Computed values

We ran r²SCAN molecular dynamics on one impact of a neutral 15 eV Ar atom on Cl/Si(100)-(2×1) (two Cl per dimer, one on each atom) (incident along the normal, aimed at a point 0.1 Å from the middle of the widest gap between the top atoms, on a line that passes 1.90 Å from Si 1.2 Å below the top and 0.15 Å from Si 2.5 Å below the top, slab at 0 K, depths below the host's highest atom, negative above it) (remark: one trajectory, not a mean) and found that its distance from the projectile to its nearest atom (at 533.4 fs) is 4.01 Å. When one impact of a neutral 5 eV Ar atom on graphite(0001) (incident at 60° from the normal, on a line that passes 1.42 Å from C at the top and 1.17 Å from C at the top, slab at 0 K, depths below the host's highest atom, negative above it) is calculated with r²SCAN molecular dynamics (remark: one trajectory, not a mean), the distance from the projectile to its nearest atom (at 1.3 fs) is 3.50 Å, the distance from the projectile to its nearest atom (at 15.6 fs) is 3.13 Å, the distance from the projectile to its nearest atom (at 28.6 fs) is 2.79 Å, the distance from the projectile to its nearest atom (at 41.6 fs) is 2.64 Å, the distance from the projectile to its nearest atom (at 57.2 fs) is 2.70 Å and the distance from the projectile to its nearest atom (at 65 fs) is 2.60 Å.